Computed values

Si vacancy near the interface of nitrided SiO2 on 4H-SiC(11-20), 2.2 Å into the 4H-SiC from interface 1
functional: DFT-r2SCAN
remark: one site in one model; a nearby site is lower; a lower state of another sort isn't counted; the same calculation in HSE06 missed its lab check
thermodynamic charge-state transition energy (-2/-3) measured from the valence band top of 4H-SiC: 2.58 eV